Simulation summary

| formula | system | theory | remark | log10(sr) at 300 °C, with sr the reactive sticking coefficient without blocking by the layer |
|---|---|---|---|---|
| CH3CH(CH3)OH(ads) → CH3CH(CH3)O(ads) + H(ads) on Me-amd-precovered (2.5 nm⁻²) Ir(111) | 1.61 nm² cell, Me-amd: N,N'-dimethylacetamidinate | harmonic transition-state theory on r²SCAN+rVV10//rev-vdW-DF2 | the same calculation in rev-vdW-DF2 missed its lab check on clean surfaces' barriers; any barrier to entering the layer is left out; may be too fast, as any rise to the separated fragments isn't counted | -1.6 |
| HCHO* dissociation to CH2* and O* on Rh(111) with 1.9 preadsorbed methylcyclopentadienyl groups per nm² | 1.57 nm² cell | harmonic transition-state theory on rev-vdW-DF2 | this method missed its lab check on clean surfaces' barriers; any barrier to entering the layer is left out | -3.8 |